Computed values

r2SCAN+rVV10 + harmonic transition-state theory on rescaled rev-vdW-DF2 geometries and vibrations gives diffusion of subsurface O toward the Ru(0001) surface (θ_O = 10.5 nm⁻² (6 atoms/cell), least-bound atom, IS: lowest minimum at depth 2.15–4.3 Å, FS: lowest subsurface minimum at depth ≤ 2.15 Å, rest of the adlayer still adsorbed) (remark: not checked against measurements) a log₁₀ rate constant (s⁻¹) at 200 °C of -1.1, a log₁₀ rate constant (s⁻¹) at 300 °C of 1.4 and a log₁₀ rate constant (s⁻¹) at 400 °C of 3.2.